r2SCAN+rVV10 gives Hf(NMe2)4 adsorbed on amorphous InGaZnO4 with 6.9 OH per nm² (coverage 0.86 per nm², intact) (remark: one small patch, and a learned potential made the glass; the surface is metastable, as it has a lower form) a surface preparation energy (distortion to the adsorption geometry) of 1.38 eV, an E_def(adsorbate) of 1.34 eV, an E_int between the deformed adsorbate and surface of -5.40 eV and a dispersion component of the adsorption energy from the nonlocal correlation functional of -0.98 eV.
ωB97M-V//ωB97X-D3(BJ) predicts that SH⁺ formation by elimination of neutral AlH2 from gas-phase AlH2(SH)⁺ (remark: not checked against measurements) has an energy change on dissociation at 0 K of 4.86 eV.
harmonic transition-state theory on r2SCAN+rVV10//rev-vdW-DF2 gives MoI* dissociation to Mo* and I* on the Mo(110) surface (remark: the same calculation in rev-vdW-DF2 missed its lab check on barriers) a lg(k_fwd/s⁻¹) at 200 °C of 10.3, a lg(k_fwd/s⁻¹) at 300 °C of 10.6, a lg(k_fwd/s⁻¹) at 400 °C of 10.8 and a log10(k_rev/s⁻¹) at 300 °C, per site at unit coverages of 9.7.
r2SCAN+rVV10 predicts that the reaction 1/2 Br2(g) → Br(surface) on silicon (100) surface, initially bare with p(2×2) buckled dimers, with 1.7 × 10¹⁴ Br atoms/cm² adsorbed (1.18 nm² slab cell) (remark: this method missed its lab check on metals) has a mean energy of reaction for building up this coverage from zero of -2.47 eV.
optB86b-vdW predicts that a parallel bilayer of CdBr2 on InSe in AbbA AbC stacking (stacking listed bottom to top, anions in uppercase, layers strained to a common in-plane lattice constant) (remark: not checked against measurements) has an electrostatic potential of the top vacuum region relative to the bottom one of 23.4 mV.
HISS gives interstitial H near the interface of amorphous Al2O3 on β-Ga2O3(-201) (amorphous Al2O3 layer, 5.3 Å away from interface 1, bonded to 1 oxygen when the charge is +1 and to 2 aluminum when it is -1) (remark: one site in one model; the same calculation in HSE06 missed its lab check) a (+1/-1) trap energy level above the β-Ga2O3 valence band (ET − EV) of 5.22 eV.
transition-state theory on optB88-vdW//r2SCAN+rVV10 predicts that tricarbonyl(trimethylenemethane)ruthenium adsorbed on a full inhibitor layer of bis(dimethylamino)dimethylsilane (bound by SiMe2(NMe2)2 → SiC6H17N2* + ½ H2; 1.2 per nm²) on bare (111) face of platinum (in-plane cell area 1.67 nm²) (remark: not checked against measurements; with estimated vibrations) has a kB T² d ln k_des/dT for molecular desorption at 250 °C of 1.63 eV, a log10 of the first-order rate constant for molecular desorption in s⁻¹ at 150 °C of -0.5, a log10 of the first-order rate constant for molecular desorption in s⁻¹ at 250 °C of 3.2 and a log10 of the first-order rate constant for molecular desorption in s⁻¹ at 350 °C of 5.7.
RPBE//rev-vdW-DF2 predicts that CH3O* dissociation to CH3* + O* at the (110) surface of tungsten (remark: not checked against measurements) has a reaction energy relative to isolated adsorbed species, without coadsorbate interactions of -1.54 eV.
PBEsol ΔSCF on r2SCAN geometries gives a complex of the Hf vacancy and interstitial H in monoclinic hafnium oxide (space group P2_1/c, no. 14) (charge -3, atom: O with 3 Hf at 2.03 to 2.15 Å, 2.4 Å from the defect) (remark: such values missed their lab check) an O 1s XPS chemical shift vs. the equivalent site in the defect-free crystal of -1.33 eV and an O 1s core-level shift with respect to the site-averaged pristine bulk value of -1.09 eV.
DFT-r2SCAN gives interstitial Ru in Al3YN4 (space group Cm, no. 8) (alloy with ordered site occupancies) (remark: a lower state may be missing; the spin is unsure; the guest may have taken a host atom's site) a no. of unpaired e⁻ (charge +4) of 0.0.
DFT-r2SCAN predicts that Mg/Ta co-substituted wurtzite AlN with cation-site fractions of 8.33% Mg and 4.17% Ta (zero external stress, random alloy modelled by one Al42Mg4Ta2N48 SQS, no domain walls) (remark: not checked against measurements) has a piezoelectric coefficient e33 of 1.65 C m⁻², a piezoelectric coefficient e31 of -0.58 C m⁻², a piezoelectric coefficient e15 of -0.28 C m⁻² and an e31,f of -1.13 C m⁻².
optB88-vdW//rev-vdW-DF2 gives MoCl5(g) + 13/2 SiHCl3(g) → MoSi2(s) + 9/2 SiCl4(g) + 13/2 HCl(g) (remark: this method missed its lab check, putting depositions too far uphill) an E_elec(products) − E_elec(reactants) of 1.21 eV, a reaction free energy at 200 °C with each gas at 1 bar of -0.50 eV, a reaction free energy at 300 °C with each gas at 1 bar of -0.84 eV and a reaction free energy at 400 °C with each gas at 1 bar of -1.17 eV.
ωB97M-V//ωB97X-D3(BJ) predicts that the ZrBr⁺ + Br + 2e⁻ channel in electron ionization of gaseous ZrBr2 (remark: not checked against measurements) has a thermochemical threshold at 0 K of 11.11 eV.
HSE06+rVV10 on r2SCAN+rVV10 geometries predicts that one Pt atom on a free-standing 1H-WSe2 monolayer with an Se tetravacancy, two adjacent sites vacant in both the top and bottom faces (remark: the same calculation in r2SCAN+rVV10 missed its lab check) has an adsorption energy at the most stable site, relative to the isolated atom (positive = bound) of 5.65 eV, a transition-state energy relative to the isolated atom, for passage through the sheet of -4.81 eV, a relative energy of the deepest site (zero: adatom on pristine sheet) of -3.07 eV and a transition-state energy for passing through the sheet, relative to an adatom on the pristine sheet of -2.23 eV.
DLPNO-CCSD(T)/CBS//B3LYP-D4 plus ωB97M-V/SMD solvation gives the aqueous cleavage of the Ga-O bond of [Ga(H2O)5-OH2]³⁺ by water (water exchange in pure water, 3 additional explicit water molecules) (remark: this method missed its lab check; the change with temperature is unreliable; continuum solvation is poor at so high a charge; ωB97M-V's barriers on metals are below measured ones) a log10 of the pseudo-first-order Eyring rate constant per bond in s⁻¹ at 80 °C in pure water of 5.5 and a log10 of the pseudo-first-order Eyring rate constant per bond in s⁻¹ at 160 °C in pure water of 6.8.
DFT (LDA) gives HfO2:Sn (Pca2₁, Sn on 12.5% of cation sites) (σ = 0, Hf28Sn4O64 SQS (one configuration), monodomain, direction 1 = longest axis, direction 3 = +P defined from the fluorite structure) (remark: not checked against measurements) a C44 of 95 GPa, a C55 of 92 GPa and a C66 of 137 GPa.
PBE0-D3(BJ)/SMD//B3LYP-D4 gives hydrolysis of the Ge–Si bond in the SiGe cluster model GeH2(SiH3)-SiH3 by H2O in aqueous solution (microsolvated by 3 additional waters, in pure water, direct adduct-free channel) (remark: this method missed its lab check; ωB97M-V's barriers for Ge and SiGe are far above those from measured etch rates) a ΔG‡ at 25 °C (maximum rise in G from the reactants or any prior minimum) of 195.4 kJ/mol and a log10 of the pseudo-first-order Eyring rate constant per bond in s⁻¹ at 25 °C in pure water of -21.4.
PBEsol ΔSCF on r2SCAN+rVV10 geometries gives a Si atom (in C3H7O2Si; bonded to O and 2 C, and to O of the surface) of the adsorbed product of the step O-SiMe2(NMe2)* + HCOOH → O-SiMe2(O2CH)* + HNMe2 (earlier: SiMe2(NMe2)2 binds at O-H and loses NMe2 as HNMe2) on α-cristobalite SiO2(101) with 4.9 single silanols per nm² (coverage 0.61 per nm²) (remark: not checked against measurements; the product may have lower forms) a Si 2p3/2 CLS w.r.t. Si coordinated to 2 N and 2 C in the free Me2Si(NMe2)2 molecule of 1.87 eV.
r2SCAN+rVV10 gives a free-standing (010) slab of monoclinic (P21/c) Hf0.5Zr0.5O2 with 6 cation layers (alternate-plane Hf/Zr ordering, N-for-O substitution at 1 × (2 for 3) per 27 Å² of each face) (remark: not checked against measurements) an average bond length of 4-fold coordinated N at the surface with the lower vacuum level of 2.15 Å, an average Bader charge of N bonded to 4 cations at the surface with the lower vacuum level of -1.71 e, an average bond length of 2-fold coordinated O at the surface with the lower vacuum level of 1.99 Å, an average Bader charge of O bonded to 2 cations at the surface with the lower vacuum level of -1.28 e, an average bond length of 4-fold coordinated O at the surface with the lower vacuum level of 2.20 Å and an average Bader charge of O bonded to 4 cations at the surface with the lower vacuum level of -1.38 e.
DFT-PBEsol gives perovskite SrTiO3 ((110) film at -3% biaxial strain, space group Imm2, pseudocubic axes a ≤ b, single domain at 0 K and fixed strain) (remark: the same calculation in r2SCAN+rVV10 missed its lab check; functionals disagree on whether it's polar; the cell is polar, so this may be a frozen ferroelectric's response; omits the quantum motion that keeps real SrTiO3 non-polar) an isotropic average of the static dielectric tensor of 208, a through-thickness static relative permittivity of 248, a total (electronic + ionic) dielectric constant along a of 270, a b-axis static dielectric constant of 271 and a static permittivity parallel to the c axis of 82.5.
DFT-r2SCAN gives a freestanding 0.72-nm-thick (010)-oriented thin film of platinum silicide (space group Pnma, no. 62) (4-atomic-layer film with current flowing along [100] at 300 K) (remark: not checked against measurements) a width-normalized ballistic conductance of 4.69 G₀/nm, a Sharvin conductance per unit cross section GSh/A of 0.503 ×10¹⁵ S/m², an area-normalized ballistic conductance relative to bulk of 1.10 and a σ/σ_bulk (same constant τ) of 0.640.
ωB97M-V/SMD//B3LYP-D4 gives the third intermediate in the aqueous cleavage of the Si-O bond of SiF3-OPO(OH)2 (a cluster model of phosphosilicate glass) by F⁻ (3 further explicit waters, etchant at 1 mol/L, associative path; at this point: adduct) a Si-O Wiberg bond order (bond to the leaving group) of 0.44, an intrinsic atomic orbital partial charge on the central silicon atom of 1.96 e and a leaving-oxygen IAO charge of -0.96 e.
harmonic transition-state theory on rev-vdW-DF2 predicts that Al(CH3)2F* dissociation into Al(CH3)F* and CH3* on Rh(111) (remark: this method missed its lab check on barriers) has a lg(k_fwd/s⁻¹) at 200 °C of 12.2, a lg(k_fwd/s⁻¹) at 300 °C of 12.2, a lg(k_fwd/s⁻¹) at 400 °C of 12.2, a log10(k_rev/s⁻¹) at 300 °C, per site at unit coverages of 10.3 and a log10 of the reactive sticking coefficient at 300 °C of 0.0.
r2SCAN on r2SCAN+rVV10 geometries gives an O atom (bonded to C, and to Al and Ru of the surface) of intact adsorbed CF3COOH on bare (110) face of RuAl (coverage = 1.00/nm2) a ground-state QTAIM charge of O of -1.28 e, a Q_Bader of O (final state, incl. core-hole charge) of -0.81 e and a Bader electrons gained by the adsorbate upon core-hole creation (overestimates the charge transfer) of 0.59.